DFT-LDA run on CuGa2PS2 (space group I-4m2), +4.5% uniaxial strain along [001], other dimensions held (remark: doubtful: the gap is so narrow that the bands may be inverted) finished: electron effective mass m* = 0.07 m_e
HSE run on O8V2Zn3 (space group C2/m) finished: mean bond length between the Zn site and its 6 nearest neighbours = 2.285 Å